Task: estimate the r2SCAN on HSE06 geometries result for an arsenic–iron defect pair (As_N–Fe_Ga) in wurtzite GaN (P6_3mc) (charge +2, spin 5/2, about Cs symmetry, nucleus: As with 1 Fe at 2.32 Å and 3 Ga at 2.35 to 2.42 Å, part of the defect, 2.32 Å from the atom with the most spin) (remark: a state with opposed spins is lower; not HSE06's ground state; not a gapped ground state in this method; the isotropic part lacks core polarization; in a test radical the isotropic part was over 25% off the all-electron value).
Answer: isotropic ⁷⁵As hyperfine coupling a 9.32 MHz and axial ⁷⁵As hyperfine coupling b (A∥ = a + 2b) 31.2 MHz

Task: estimate the RPBE//rev-vdW-DF2 result for the reaction MoH2(EtCp)2* → MoH2(cyclo[C(CH2CH2)CHCHCHCH])(EtCp)* + H* on Mo(110) precovered with 9.1 CO per nm² (1.75 nm² cell) (remark: an adsorbate's ring lies on the surface, and has nearly left its metal; an adsorbed state may be short-lived; the barrier may be far too high, as the path may not begin at the reactant's lowest pose; the reactant is unbound in this method, so this means little).
Answer: activation barrier from the adsorbed reactant 3.02 eV

Q: What does r2SCAN give for an O atom (bonded to 3 Ga; 2.55 Å from the defect) at interstitial H (charge -1; as H on metal; nearest metals Zn at 1.7 Å, Ga at 1.7 Å, Ga at 2.7 Å, Zn at 2.8 Å and Zn at 3.1 Å) in amorphous GaZnO_x (Ga/Zn = 1/2) (remark: such values missed their lab check; a learned potential made the glass; usually not the lowest form at this charge)?
A: The quadrupole coupling C_Q of ¹⁷O is 5.43 MHz and the field-gradient asymmetry η is 0.11.

Task: estimate the HSE06 on r2SCAN geometries result for a Zn atom (bonded to 4 O; 3.76 Å from the defect) at an O vacancy holding one H (charge -1; as H on metal; the missing O was bonded to 1 In and 3 Zn; nearest metals Zn at 1.8 Å, Zn at 2.0 Å, Zn at 2.2 Å, In at 2.7 Å and Zn at 3.0 Å) in amorphous InZnO_x (In/Zn = 1/5) (remark: such values missed their lab check; a learned potential made the glass; it may ionize in a larger cell; metals trap two of the electrons, and in HSE06 such forms are almost never as stable as charge +1; includes a lasting rearrangement of the glass).
Answer: quadrupole coupling C_Q of ⁶⁷Zn 25.0 MHz

Task: estimate the DD-RSH-CAM result for a strontium-on-boron substitution (Sr_B) in cubic BP (remark: not converged with the cell's size; this method missed its lab check on levels).
Answer: zero phonon line (hole capture at charge -1) 1.07 eV

Q: What does r2SCAN+rVV10//rev-vdW-DF2 give for CH2 adsorbed on an Ir(111) slab already carrying 2.5 Me-amd per nm² (1.61 nm² cell, Me-amd: N,N'-dimethylacetamidinate) (remark: the same calculation in rev-vdW-DF2 missed its lab check on clean surfaces; an adsorbed state may be short-lived; the clean surface's cell may differ in width)?
A: The change in adsorption energy from the clean surface (positive if weaker) is 0.17 eV.

Task: estimate the r2SCAN result for Y-doped tetragonal (P42/nmc) HfO2 with Y on 12.5% of cation sites and compensating vacancies on 3.12% of O sites (clamped to the polar phase's (001) plane at 0% biaxial strain, in its own lowest orientation, one quasi-random Hf28Y4O62 cell) (remark: the same calculation in r2SCAN+rVV10 missed its lab check; the tetragonal cell is distorted, and is tetragonal only on average).
Answer: energy relative to the polar Pca21 film 10.1 meV per formula unit

Task: estimate the dielectric-dependent r2SCAN hybrid on r2SCAN geometries result for Si-site Mg at the Si-core 90° partial (Shockley type, basal plane) in SiC (P6_3mc) (4H polytype, Burgers vector 1/3⟨1-100⟩, line along ⟨11-20⟩, glide plane (0001), core structure: glide set, with the double-period reconstruction, one defect per 12.3 Å of line) (remark: the same calculation in r2SCAN missed its lab check in Si).
Answer: binding energy to the dislocation (positive if they attract, Fermi level at mid-gap, charge 0 at the core and -2 in the bulk) 1.64 eV

Q: What does binary-encounter-Bethe (BEB) theory on G0W0 levels//ωB97X-D3(BJ) give for gaseous Si(OH)2(OEt) (name: ethoxodihydroxosilicon) (remark: not checked against measurements)?
A: The total electron-impact ionization cross section at 10 eV is 0.186 Å², the total electron-impact ionization cross section at 12 eV is 0.455 Å², the total electron-impact ionization cross section at 15 eV is 1.62 Å², the total electron-impact ionization cross section at 20 eV is 4.53 Å², the total electron-impact ionization cross section at 30 eV is 9.09 Å² and the total electron-impact ionization cross section at 50 eV is 13.2 Å².

Q: What does r2SCAN give for an O atom (bonded to 1 In, 1 Ga and 1 Zn; 3.56 Å from the defect) at an O vacancy holding one H (charge -1; as H on metal; the missing O was bonded to 2 Ga and 1 Zn; nearest metals Ga at 1.4 Å, Zn at 1.9 Å, Ga at 2.3 Å, Ga at 3.0 Å and Zn at 3.4 Å) in InGaZnO4 in the amorphous state (remark: such values missed their lab check; a learned potential made the glass; it may ionize in a larger cell; metals trap two of the electrons, and in HSE06 such forms are almost never as stable as charge +1)?
A: The quadrupole coupling C_Q of ¹⁷O is 5.30 MHz and the field-gradient asymmetry η is 0.09.

Task: estimate the r2SCAN result for a sulfur–lithium defect pair (S_O–Li_i) in β-Ga2O3 (C2/m) (charge +1, on the O site with 3 Ga at 1.84 to 1.94 Å).
Answer: Bader charge of Ga (one atom 2.7 Å from the defect's centre) 1.78 e, Bader charge of O (one atom 2.9 Å from the defect's centre) -1.33 e, Bader charge of O (one atom 3.0 Å from the defect's centre) -1.28 e, Bader charge of Ga (one atom 3.1 Å from the defect's centre) 2.00 e, Bader charge of Ga (one atom 3.3 Å from the defect's centre) 1.97 e and Bader charge of O (one atom 3.4 Å from the defect's centre) -1.33 e

Task: estimate the r2SCAN result for an interstitial H atom near the interface of Al2O3 with Al0.25Ga0.75N(0001) (4.6 Å into the amorphous Al2O3 from interface 2, the N face, (000-1), of Al0.25Ga0.75N against Al2O3, bonded to 1 O at charge +1, bonded to 2 Al at charge -1, Fermi level at the VBM of Al0.25Ga0.75N, against H2 molecules) (remark: one site in one model; its depth differs with its charge; not checked against measurements).
Answer: formation energy (charge +1) -1.77 eV

Q: What does r2SCAN with half a core hole give for an O atom (neighbours In at 2.12 Å (which has 5 O), In at 2.13 Å (5 O), Ga at 2.20 Å (5 O), In at 2.38 Å (6 O); 2.22 Å from the defect) at an O vacancy (charge +2; the missing O was bonded to 4 In; nearest metals In at 2.2 Å, In at 2.3 Å, In at 2.3 Å, In at 2.5 Å and In at 3.6 Å) in amorphous InGaO_x (In/Ga = 2/1) (remark: such values missed their lab check; a learned potential made the glass)?
A: The shift of the onset of the O K-edge absorption (relative to the same atom without the defect) is -0.01 eV and the shift of the centroid of the O K-edge absorption (relative to the same atom without the defect) is -1.04 eV.

Task: estimate the HSE06 result for a tellurium-on-oxygen substitution (Te_O) in baddeleyite-type HfO2 (charge +1, spin 1/2, on the O site with 3 Hf at a mean 2.08 Å, about C1 symmetry, nucleus: O with 4 Hf at 2.17 to 2.26 Å, 2.85 Å from the atom with the most spin) (remark: this charge is never the stable one).
Answer: principal ¹⁷O hyperfine value (smallest in size) -24.0 MHz, principal ¹⁷O hyperfine value (middle in size) -24.0 MHz, principal ¹⁷O hyperfine value (largest in size) -47.9 MHz and core-polarization part of the isotropic ¹⁷O hyperfine coupling 6.29 MHz

Task: estimate the r2SCAN on HSE06 geometries result for Al on C's site next to B on C's site in C (Fd-3m) (charge -1, spin 1/2, about C3v symmetry, nucleus: C with 1 B at 1.54 Å and 3 C at 1.54 Å, 1.54 Å from the atom with the most spin, mean of 3 alike).
Answer: net spin on the atom (in its Voronoi cell) 0.014 electrons

Q: What does ωB97M-V//r2SCAN+rVV10 give for RuCp2 adsorbed on β-Si3N4(0001) with 6.0 Si-H and 6.0 NH per nm² (coverage 0.67 per nm², intact) (remark: not checked against measurements)?
A: The adsorption energy (negative if bound) is -0.73 eV.

Q: What does r2SCAN+rVV10 give for a shorted capacitor of wurtzite AlN (0001) between Ti-ended TiN(111) electrodes (8 cation planes thick, rock-salt TiN strained to fit the film, abrupt single-domain model, with 1 N added for each outermost cation at its top interface, polarized toward the top interface, planes counted from the interface that the polarization points away from) (remark: not checked against measurements)?
A: The density of states at the Fermi level in cation plane 7 is 0.00063 per eV per cation and the density of states at the Fermi level in cation plane 8 is 0.0049 per eV per cation.

Q: What does rev-vdW-DF2 give for an ordered monolayer of the carboxylic acid C13H26O2 (R-COOH → RCOO* + ½ H2, R = dodecyl) on pristine Ru(10-10) (3.49 molecules per nm², 2 per cell) (remark: this kind of calculation missed its lab check; such tilts were far too large)?
A: The mean tilt of the tails from the surface normal is 52.5 degrees.

Q: What does rev-vdW-DF2//r2SCAN+rVV10 give for the ligand transfer Cl* + Htfac → tfac* + HCl (tfac = trifluoroacetylacetonate), which hands tfac to a top Mg atom (originally bonded to 5 Cl) on MgCl2(10-14) slab (1.56 nm² cell) (remark: not checked against measurements)?
A: The adsorption energy before reaction (negative if bound) is -0.90 eV, the reaction energy (from the separated reactants to the separated products) is -0.06 eV and the reaction energy (from the separated reactants to the adsorbed products, before desorption) is 0.17 eV.

Task: estimate the RPBE ΔSCF on r2SCAN+rVV10 geometries result for a C atom (bonded to H and 2 C, and to W of the surface; C-C 1.50 to 1.52 Å, C-surface W 2.24 Å; one of 2 alike) of intact adsorbed RuCp2 on pristine W(110) (coverage 0.88 per nm²) (remark: not checked against measurements; partly dissociated, with a bond stretched by over 18%).
Answer: core-level C 1s binding-energy shift (relative to C bonded to H, 2 C and Ru in gaseous RuCp2, after adding the adsorbate-free surface's work function) -1.55 eV

Task: estimate the r2SCAN result for an O atom (bonded to 2 Ga and 2 Zn; 3.80 Å from the defect) at an O vacancy (charge +2; the missing O was bonded to 1 Ga and 2 Zn; nearest metals Zn at 1.9 Å, Ga at 2.4 Å, Zn at 2.4 Å, Ga at 2.7 Å and Zn at 2.8 Å) in amorphous GaZnO_x (Ga/Zn = 1/1) (remark: such values missed their lab check; a learned potential made the glass).
Answer: quadrupole coupling C_Q of ¹⁷O -1.67 MHz and field-gradient asymmetry η 0.87

Q: What does r2SCAN give for zinc interstitial in amorphous ZrSiO4 (charge 0, mean over cells' lowest sites) (remark: this method missed its lab check; a learned potential made the glass)?
A: The distance from Zn to its nearest atom is 1.96 Å.

Task: estimate the PBEsol ΔSCF on r2SCAN+rVV10 geometries result for a surface Rh atom (bonded to 9 Rh, and to N of the adsorbate; 0.1 Å above the adsorbate-free surface's top heavy atom; one of 2 alike) beside the adsorbed product of the step SiMe3(NMe2) → SiMe3* + NMe2* on pristine Rh(111) (coverage 1.01 per nm²) (remark: its lab check passed, but had no case like this; the product may have lower forms).
Answer: core-level Rh 3d5/2 binding energy (from the Fermi level, calibrated to one measured line) 307.11 eV and core-level Rh 3d5/2 binding-energy shift (relative to the substrate's own line) -0.10 eV

Q: What does HSE06 on r2SCAN geometries give for Zn2SnO4 (P4122) doped with 1.5×10^21 cm^-3 W on Zn sites (6.25% substitution) (periodic array of neutral dopants, site beside 6 O, at the undoped r2SCAN lattice, site symmetry 2, no spin-orbit coupling) (remark: this method missed its lab check)?
A: The calculated change in the band gap on doping (between the host-like band edges) is -0.057 eV.